Calculated properties

| crystal | system | functional | IAO partial charge of Rh [e] | intrinsic atomic orbital charge on the pyrazole ligand [e] | mean q_IAO per H₂O ligand [e] | most positive IAO partial charge among the hydrogen atoms [e] |
|---|---|---|---|---|---|---|
| [Rh(C3H4N2)(H2O)5]3+ cation in aqueous media | octahedral, singlet, ligand bound by 1 ring N, protonated at ring N; ligand, in any protonation state: pyrazole | ωB97M-V/SMD//B3LYP-D4 with no outer waters | 1.40 | 0.36 | 0.25 | 0.459 |